compound, symmetry, theory, d_NN(Sb–O) [Å], d_NN(Sc–O) [Å], d_NN(Cd–O) [Å]
Cd₂ScSbO₆, No. 146, DFT (r2SCAN), 1.98, 2.08, 2.21